Calculated properties

| Crystal | Symmetry | Theory | Remark | Result |
|---|---|---|---|---|
| HfNb2In | P4/mmm | AM05 | doubtful | mean Fermi velocity 2.784 10⁵ m/s |
| Al4B3As7 | R3m, #160 | LDA | doubtful: it includes the strain energy of another functional's geometry | formation energy -0.08 eV per atom |